According to PBE+D3(BJ), CdHgZnS3 [P3m1] (+2% biaxial strain in the (0001) plane) has an energy relative to the unstrained cell of 5.485 meV/atom and a mean in-plane stress, positive in tension of 1.911 GPa. At the PBEsol level, ordered Hf<sub>1.5</sub>Ti<sub>1.5</sub>N<sub>2</sub>O<sub>3</sub> [Cm, #8] (+1.2% equibiaxial strain in (001)) shows an energy relative to the unstrained cell of 4.318 meV/atom and a mean in-plane stress, positive in tension of 4.785 GPa. According to LDA, ordered GeS<sub>0.2</sub>Se<sub>0.4</sub>Te<sub>0.4</sub> [Cm, #8] (-3% equibiaxial strain in (001)) has an energy relative to the unstrained cell of 10.39 meV/atom and a mean in-plane stress, positive in tension of -1.481 GPa. At the PET-OMAD-S+D3(BJ) (machine-learned potential) level, MoSSe [P3m1, #156] (+3% equibiaxial strain in (0001)) shows an energy relative to the unstrained cell of 24.43 meV/atom and a mean in-plane stress, positive in tension of 7.153 GPa. At the vdW-DF2 level, silica [P6<sub>2</sub>22, #180] (+3.6% [0001]/[11-20] shear strain) shows an energy relative to the unstrained cell of 0.438 meV/atom and a shear stress of 0.643 GPa. At the SevenNet-l3i5 (machine-learned potential) level, Mn<sub>3</sub>FeSi<sub>4</sub> [R3, #146] (+4.5% [0001]/[11-20] shear strain) shows an energy relative to the unstrained cell of 5.189 meV/atom and a shear stress of 3.231 GPa. At the PBE level, 2H-silicon carbide ((0001) plane strained biaxially by +1.5%, remaining dimensions unchanged) shows an energy relative to the unstrained cell of 8.217 meV/atom and a mean in-plane stress, positive in tension of 8.331 GPa. According to PET-OMat-S (machine-learned potential), PtCuSn<sub>2</sub> [P-3m1, #164] ((0001) plane strained biaxially by +2%, remaining dimensions unchanged) has an energy relative to the unstrained cell of 9.896 meV/atom and a mean in-plane stress, positive in tension of 3.716 GPa. According to MACE-MPA-0 (machine-learned potential), VTiTaHfSi₈ [Cm] (+2% strain along the [010] axis, no transverse cell relaxation) has an energy relative to the unstrained cell of 4.795 meV/atom and a uniaxial stress, positive in tension of 5.111 GPa. At the PBEsol level, BaLiTeF [P4/nmm, #129] (-0.8% equibiaxial strain in (110)) shows an energy relative to the unstrained cell of 0.649 meV/atom and a mean in-plane stress, positive in tension of -0.524 GPa. According to r2SCAN+rVV10, PdN<sub>6</sub>H<sub>12</sub>O<sub>4</sub> [C2/m, #12] ((001) plane strained biaxially by +3.6%, remaining dimensions unchanged) has an energy relative to the unstrained cell of 2.118 meV/atom and a mean in-plane stress, positive in tension of 1.612 GPa. According to MACE-MPA-0 (machine-learned potential), B<sub>2</sub>NP [P3m1, #156] (uniaxial strain ε = +1% along [1-100]) has an energy relative to the unstrained cell of 0.565 meV/atom and a uniaxial stress, positive in tension of 1.982 GPa. According to revPBE, an atomically thin sheet of GeBi<sub>2</sub>Te<sub>4</sub> (in-plane ε<sub>xx</sub> = ε<sub>yy</sub> = +1.5%) has an energy relative to the unstrained cell of 2.991 meV/atom and a mean in-plane stress, positive in tension of 1.344 N/m. At the PBEsol level, Cd2V2O7 [C2/m] (-3.6% biaxial strain in the (001) plane) shows an energy relative to the unstrained cell of 9.784 meV/atom and a mean in-plane stress, positive in tension of -2.929 GPa. According to PET-OMat-S (machine-learned potential), NdMn<sub>2</sub>Si<sub>2</sub> [I4/mmm, #139] (uniaxial strain ε = +1% along [001]) has an energy relative to the unstrained cell of 0.698 meV/atom and a uniaxial stress, positive in tension of 1.294 GPa. At the PET-MAD-S 1.6 (machine-learned potential) level, Zr<sub>2</sub>NiZnGe<sub>2</sub> [Immm, #71] ((010) plane strained biaxially by -2.4%, remaining dimensions unchanged) shows an energy relative to the unstrained cell of 19.21 meV/atom and a mean in-plane stress, positive in tension of -8.242 GPa. At the MEAM (force field) level, platinum [Fm-3m, #225] (+1.2% equibiaxial strain in (111)) shows an energy relative to the unstrained cell of 4.361 meV/atom and a mean in-plane stress, positive in tension of 3.768 GPa. At the PET-OMAD-S (machine-learned potential) level, a sheet of TaMoS4 (-0.5% uniaxial strain in its plane, at right angles to a shortest lattice vector) shows an energy relative to the unstrained cell of 0.217 meV/atom and a uniaxial stress, positive in tension of -0.464 N/m. According to PBE+D3(BJ), CuPt-ordered Ga<sub>0.5</sub>Al<sub>0.5</sub>As (uniaxial strain ε = +3% along [1-100]) has an energy relative to the unstrained cell of 6.853 meV/atom and a uniaxial stress, positive in tension of 3.225 GPa. According to PBE, an atomically thin sheet of ordered W<sub>0.5</sub>Mo<sub>0.5</sub>Te<sub>2</sub> (uniaxial Δa/a<sub>0</sub> = +2%, with a the shortest lattice vector) (remark: doubtful: it includes the strain energy of another functional's geometry) has an energy relative to the unstrained cell of -2.972 meV/atom. At the r2SCAN level, GeSc<sub>2</sub>Se<sub>2</sub>Te<sub>2</sub> [I-4m2, #119] (+0.8% equibiaxial strain in (001)) shows an energy relative to the unstrained cell of 1.481 meV/atom and a mean in-plane stress, positive in tension of 1.170 GPa. At the SevenNet-0 (machine-learned potential) level, TiTaO<sub>4</sub> [I-4m2, #119] (uniaxial strain ε = +3% along [100]) shows an energy relative to the unstrained cell of 4.958 meV/atom and a uniaxial stress, positive in tension of 5.088 GPa. At the Tersoff (force field) level, 4H-germanium [P6<sub>3</sub>/mmc, #194] (+1.5% equibiaxial strain in (0001)) shows an energy relative to the unstrained cell of 5.700 meV/atom and a mean in-plane stress, positive in tension of 2.617 GPa. According to r2SCAN, Cd3Se2Te [Cmc21] (-3.6% uniaxial strain along [100], other dimensions held) has an energy relative to the unstrained cell of 8.735 meV/atom and a uniaxial stress, positive in tension of -2.574 GPa. According to PBEsol, W2MoO9 [Cmmm] (-0.8% biaxial strain in the (001) plane) has an energy relative to the unstrained cell of 3.115 meV/atom and a mean in-plane stress, positive in tension of -3.800 GPa. At the PBE+D3(BJ) level, ordered Cd<sub>0.5</sub>Hg<sub>0.5</sub>Se [P-4m2, #115] ((001) plane strained biaxially by +1%, remaining dimensions unchanged) shows an energy relative to the unstrained cell of 1.696 meV/atom and a mean in-plane stress, positive in tension of 0.979 GPa. According to PET-OMat-S (machine-learned potential), Nb<sub>2</sub>CN [P4/mmm, #123] (uniaxial strain ε = +3% along [100]) has an energy relative to the unstrained cell of 8.304 meV/atom and a uniaxial stress, positive in tension of 7.887 GPa. According to GFN1-xTB (tight binding), ordered Ge<sub>0.5</sub>Si<sub>2.5</sub>N<sub>4</sub> [Pm, #6] (uniaxial strain ε = -1.5% along [010]) has an energy relative to the unstrained cell of 2.596 meV/atom and a uniaxial stress, positive in tension of -4.819 GPa. According to PBE, In<sub>2</sub>ScAlO<sub>6</sub> [Cm, #8] (-3% strain along [100], no Poisson relaxation) has an energy relative to the unstrained cell of 8.118 meV/atom and a uniaxial stress, positive in tension of -6.858 GPa. At the PET-OMAD-S (machine-learned potential) level, ordered Hf<sub>0.5</sub>Ti<sub>0.5</sub>TaSi<sub>4</sub> [Pm, #6] ((001) plane strained biaxially by -3.6%, remaining dimensions unchanged) shows an energy relative to the unstrained cell of 51.18 meV/atom and a mean in-plane stress, positive in tension of -16.98 GPa. According to PET-OMAD-S (machine-learned potential), VTiCN [R3m, #160] (uniaxial strain ε = +2.4% along [0001]) has an energy relative to the unstrained cell of 6.392 meV/atom and a uniaxial stress, positive in tension of 9.544 GPa. According to r2SCAN, potassium niobate [P4mm, #99] (uniaxial strain ε = -1.5% along [110]) has an energy relative to the unstrained cell of 2.392 meV/atom and a uniaxial stress, positive in tension of -3.913 GPa.